DFT results

| compound | functional | result |
|---|---|---|
| In0.25Al0.75N/Al0.0625Ga0.9375N on In0.125Ga0.875N(0001) | HSE06 with spin–orbit coupling | calculated band gap of Al0.0625Ga0.9375N 3.15 eV |
| In0.125Al0.6875Ga0.1875N–Ga0.125Al0.875N heterointerface (substrate: AlN(0001)) | HSE06 with spin–orbit coupling | calculated band gap of Ga0.125Al0.875N 5.33 eV |
| Al0.8125In0.1875N–GaN heterointerface (substrate: GaN(0001)) | HSE06 with spin–orbit coupling | calculated band gap of GaN 3.22 eV |